DFT results

With r²SCAN, we obtain for (N₂)_i in amorphous In–Ga–Zn–O (In:Ga:Zn = 5:1:6) (charge 0, as an N2 molecule, with N bonded to Zn at 2.42 Å, and N bonded to Zn at 2.31 Å) (remark: a learned potential made the glass) a N–N bond distance of 1.100 Å, a harmonic wavenumber of the highest localised defect vibration (host immobilised) of 2309 1/cm and a mean q_Bader of that N of -0.08 e.

With PBE0-D3(BJ)//ωB97X-D3(BJ), we obtain for the oxidative addition reaction Co(CH₂CHCH₂)(CO)₂ + HCl → CoH(CH₂CHCH₂)Cl(CO)₂ in the gas phase (remark: the same calculation in ωB97M-V missed its lab check on transition metals' reaction enthalpies; a species has a lower, rearranged form; the path may end in a higher isomer of the product) a 298 K reaction enthalpy of -30.2 kJ/mol.

With r²SCAN, we obtain for the O primary knock-on atom (PKA) in alumina (corundum structure, bonded to 4 Al, 190-atom cell at 0 K, kicked about 3° off the line of one of its bonds, away from that neighbour, 45° from pointing at a bonded neighbour, 60° from the c axis, on a line that passes 1.0 Å from the O atom 4.5 Å ahead, one trajectory after a recoil of 35.7 eV) (remark: not checked against measurements) a maximum potential energy along the trajectory relative to the perfect crystal of 25.68 eV.

With LDA, we obtain for anatase TiO2 with 1 B for Ti and 1 interstitial H in 8 formula units (lowest arrangement found, stress-free, space group P1, the ideal anatase cell's axes a ≤ b, single domain at 0 K and fixed strain) (remark: the same calculation in r2SCAN+rVV10 missed its lab check; the cell is polar, so this may be a frozen ferroelectric's response) a ΔD/(ε_0 ΔE) along b between E = ±1 MV/cm of 44.2, an induced polarization along b at 1 MV/cm (stiffer sense) of 3.78 μC/cm2, a b-axis energy storage density (ESD) at 1 MV/cm in the stiffer sense of 1.87 J/cm³, an induced polarisation along the b axis at 1 MV/cm (softer polarity) of 3.87 μC/cm2 and an energy storage density at 1 MV/cm along b, in the softer direction of 1.93 J/cm³.